First-principles data

- pair of neutral Mn and Zn atoms in vacuum, lowest electronic state found, relative to the separate atoms: scalar-relativistic CCSD(T) (remark: not checked against measurements) V(r = 1.3 Å) 26.54 eV, V(r = 1.4 Å) 18.06 eV, V(r = 1.5 Å) 12.57 eV, V(r = 1.6 Å) 8.866 eV, V(r = 2 Å) 2.519 eV, V(r = 2.2 Å) 1.300 eV
- interstitial oxygen in amorphous indium gallium zinc oxide (In:Ga:Zn = 1:1:2), at a site where it rests at charge 0 as a peroxide ion, with O bonded to Ga at 2.13 Å, Zn at 2.16 Å, In at 2.22 Å, and O bonded to Ga at 1.91 Å, Zn at 2.10 Å, Zn at 2.11 Å: DD-PBE0 (remark: a learned potential made the glass; not checked against measurements, and a related check on crystals missed; a single hole may be bound too weakly; one site in one model; includes a lasting rearrangement of the glass) correlation energy U -0.57 eV
- adsorbed MoO2(acac) on the molybdenum (321) surface, acac: acetylacetonate: rev-vdW-DF2 Bader net charge Q_ads -2.69 e, ΔΦ upon adsorption (1 adsorbate per 1.67 nm²) -0.52 eV, upper end of the adsorbate's harmonic vibrational spectrum 3043 cm^-1
- reaction in which H2O2 in water oxidizes the germanium–silicon bond of the SiGe model cluster GeHF2-SiH3, 3 further explicit waters, etchant at 1 mol/L, multistep oxidation: PBE0-D3(BJ)/SMD//B3LYP-D4 (remark: this method missed its lab check; in ωB97M-V/SMD it lies below a neighboring minimum, so is no barrier from that side) free energy of TS1 (Si–O formation with H transfer) relative to the isolated reactants at 25 °C 40.7 kJ mol⁻¹, ΔG(TS2, Ge–Si cleavage + H transfer) vs. separated reactants at 25 °C 42.8 kJ mol⁻¹
- trigonal lithium metaniobate, arsenic at the oxygen position (AsO): DD-RSH-CAM (remark: a further charge may be stable; this method missed its lab check) highest stable charge state 3 e, minimum stable charge q_min -1 e
- gaseous RuO2(OH), name: hydroxodioxoruthenium: ωB97X-D3(BJ) net Hirshfeld charge on the Ru atom 0.75 e, Hirshfeld charge per terminal O on the central Ru atom -0.29 e, total Hirshfeld charge on the hydroxido ligand -0.17 e, integrated spin density on the Ru atom (Hirshfeld partitioning) 0.68, Hirshfeld spin population on each terminal O atom bonded to the central Ru 0.11, OH ligand Hirshfeld spin population 0.11
- B and Y co-doped wurtzite AlN (4.17% and 4.17% of cation sites, respectively), stress-free, one quasi-random Al44B2Y2N48 cell, single domain: DFT-LDA (remark: not checked against measurements) piezoelectric stress coefficient e33 1.69 C/m2, piezoelectric stress coefficient e31 -0.66 C/m2, piezoelectric stress coefficient e15 -0.39 C/m2, effective thin-film piezoelectric coefficient e31,f -1.24 C/m2
- B-ditantalum pentoxide, silicon at the tantalum position (SiTa): HSE minimum Si–O interatomic distance in charge state +3 1.62 Å, off-centre displacement of the Si atom at charge +3 1.62 Å, minimum Si–O interatomic distance in charge state -1 1.73 Å, off-centre displacement of the Si atom at charge -1 0.15 Å
- 4H-carborundum, vacancy–magnesium defect pair (VC–MgSi), 4H polytype, charge -1, spin 1/2, on the hexagonal site of C and the quasi-cubic site of Si, about Cs symmetry, nucleus: Si with 4 C at 1.88 to 1.89 Å, 3.01 Å from the atom with the most spin: HSE (remark: the isotropic part lacks core polarization) isotropic hyperfine constant a(²⁹Si) -28.8 MHz, ²⁹Si anisotropic hyperfine parameter b (with A∥ = a + 2b) -2.66 MHz
- rutile magnesium difluoride (space group No. 136), molybdenum at the magnesium position (MoMg): DD-RSH-CAM (remark: a further charge may be stable) minimum stable charge q_min -2 e
- wurtzite BeO (space group P63mc): r²SCAN d_O–Be (3 nearest Be) 1.64 Å, stretching force constant between oxygen and each of its 3 nearest beryllium atoms 5.0 eV/Å², O–Be distance (4th nearest Be atom) 1.65 Å, O–Be stretching force constant for the 4th nearest Be atom 4.6 eV/Å²
- amorphous HfO2 with 6.7 OH per nm², reaction [CH3S]* + Hf(NMe2)4 → NMe2* + [CH3S]Hf(NMe2)3 (Hf(NMe2)4 = tetrakis(dimethylamido)hafnium) at a full inhibitor layer of methanethiol (bound by MeSH + OH* → CH3S* + H2O; 3.3 per nm²), 1.19 nm² cell, gas at 10 Pa: transition-state theory on rev-vdW-DF2//r2SCAN+rVV10 (remark: not checked against measurements; from a constrained structure, not a true saddle; one patch of a glass that a learned potential made; the products lie above the transition state; the separated products may be too high; with estimated vibrations) base-10 logarithm of the per-site net rate in s⁻¹ at 150 °C, assuming no competing reactions -8.0, base-10 logarithm of the per-site net rate in s⁻¹ at 250 °C, assuming no competing reactions -8.0, base-10 logarithm of the per-site net rate in s⁻¹ at 350 °C, assuming no competing reactions -7.9
- I⁻ + SbCl2⁺ ion-pair channel of gas-phase SbCl2I under electron impact: B2GP-PLYP-D3(BJ)//ωB97X-D3(BJ) (remark: not checked against measurements) 0 K thermochemical limit for the reaction 7.54 eV
- a shorted capacitor of wurtzite AlN (0001) between Al(111) electrodes, 6 cation planes thick, fcc Al strained to fit the film, abrupt single-domain model: PBEsol with a finer k-mesh on r2SCAN+rVV10 geometries (remark: the same calculation in HSE06 missed its lab check; the film is so thin that its interfaces distort its middle; an electrode reconstructed) electron injection barrier at the electrode from which the polarization points away 1.84 eV, electron barrier height for polarization directed toward the interface 1.93 eV, hole Schottky barrier height with polarization pointing away from the interface 2.38 eV, hole barrier height for polarization directed toward the interface 2.29 eV
- HfSi (space group Pnma), 0.2 at.% excess Si: PBEsol + transition-state theory with r2SCAN vibrations (remark: the same calculation in r2SCAN missed its lab check on diffusion in compounds; a lower path may exist) Ea of the net-transport (non-tracer) diffusivity of Si along b at 300 °C 3.50 eV, base-10 logarithm of the net-transport diffusion coefficient of silicon along [010], as distinct from its tracer value, in cm²/s at 100 °C -53.3, base-10 logarithm of the net-transport diffusion coefficient of silicon along [010], as distinct from its tracer value, in cm²/s at 300 °C -36.9, base-10 logarithm of the net-transport diffusion coefficient of silicon along [010], as distinct from its tracer value, in cm²/s at 400 °C -32.3
- Mo(NMe2)4 adsorbed on dried amorphous SiO2, with strained, exposed Si and 1.4 free OH per nm², coverage 0.69 per nm², intact: rev-vdW-DF2//r2SCAN+rVV10 (remark: the same calculation in r2SCAN+rVV10 missed its lab check; its spin isn't that in which it was relaxed; not fully relaxed; one small patch, and a learned potential made the glass; the surface is metastable, as it has a lower form; at best metastable, as a reacted form is lower in r2SCAN+rVV10) E_ads (negative for stable adsorption) -1.80 eV
- low-density amorphous InGaZnO4 (5.24 g/cm³), O atom (neighbours Zn at 1.92 Å (which has 3 O), Ga at 1.92 Å (4 O), Zn at 1.99 Å (4 O); 2.44 Å from the defect) at an O vacancy holding one H (charge +1; as H on metal; the missing O was bonded to 2 Ga and 1 Zn; nearest metals Ga at 1.8 Å, Ga at 2.1 Å, Zn at 2.7 Å, In at 3.6 Å and In at 3.9 Å): LAK ΔSCF on r2SCAN geometries (remark: not checked against measurements; a learned potential made the glass; without the cell's charged background, about 0.2 eV higher per unit of positive charge) O 1s BE shift vs. mean O BE of the defect-free film 0.22 eV
- thermal ALD of PtSi on Si-terminated PtSi(011) (b < a < c setting) using Pt(CH2CHCH2)2 followed by SiH3N(CH3)2, doses: 10 Pa for 2 s then 100 Pa for 10 s, with 5 s purges: a mean-field microkinetic model on r2SCAN+rVV10//rev-vdW-DF2 (worse than guessing on published processes) (remark: this model missed its lab check; growth from the precursor alone may be false; the model has no sink for the precursor's carbon, so any that stays limits growth; saturation is unsure, as dense layers rebuild the surface; no growth of PtSi, with solid C favoured; that may be false, as this functional puts deposition too far uphill; not yet steady; a gap in growth may be false, as a full layer can jam in the model) net growth per cycle (GPC) of Pt at 400 °C 0.0066 atoms/nm², net growth per cycle (GPC) of Si at 400 °C 0.0066 atoms/nm²
- cobalt metal (space group No. 194), suspended 0.46 nm diameter [2-1-10]-oriented nanowire, 4 atoms per repeat: r2SCAN on rescaled PBEsol geometries maximum magnetic moment per atomic site 1.99 μ_B, lowest signed atom-resolved magnetic moment (positive along the largest moment) 1.98 μ_B, summed site magnetic moments Σm_i per 4-atom cell 7.94 μ_B
- polar orthorhombic (Pca21) HfO2 with Ba on 3.12% of the cation sites and compensating vacancies on 1.56% of the O sites, (111) film at -3% biaxial strain, one quasi-random Hf31BaO63 cell, uniform polarization reversal through the tetragonal structure: r2SCAN+rVV10 (remark: the tetragonal structure is no minimum here, so the path may pass by others) mean anion displacement relative to the cations 0.591 Å, effective charge per anion over the polarisation reversal path -1.94 e
- gas-phase reaction Te(NEt2)2 + H2O → Te(NEt2)(OH) + HNEt2: ωB97M(2)//PBE0-D3(BJ) (remark: not checked against measurements) ΔH(298 K) of reaction 1.1 kJ mol⁻¹
- amorphous Si3N4 with 4.3 NH2 and 4.3 NH per nm², reaction C5H9O2* + H2 → tBuCOOH + H* at a full inhibitor layer of pivalic acid (bound by tBuCOOH + NH2* → C5H9O2* + NH3; 3.4 per nm²), 1.16 nm² cell: ωB97M-V//r2SCAN+rVV10 (remark: r2SCAN+rVV10 missed its lab check on layers' densities and losses; a higher saddle may lie on the way; its edge-sharing tetrahedra may be unusually reactive; one patch of a glass that a learned potential made; the slab has a lower form) apparent barrier (transition state vs. separated reactants) 1.99 eV, highest barrier measured from an on-path minimum 1.99 eV
- cubic boron monoarsenide (space group No. 216), titanium at the boron position (TiB), charge +1, atom: As with 4 B at 2.07 to 2.10 Å and 1 Ti at 3.19 Å, 3.2 Å from the defect: PBEsol ΔSCF on r2SCAN geometries (remark: such values missed their lab check) binding-energy shift of the As 3d photoemission peak from its position in the defect-free material 0.53 eV
- scandium trialuminide (space group No. 221), niobium at the aluminum position (NbAl): PBEsol on r2SCAN geometries (remark: not checked against measurements) E_sol(Nb), μ_Nb = E_bulk(Nb), μ_Al = E_bulk(Al) 1.05 eV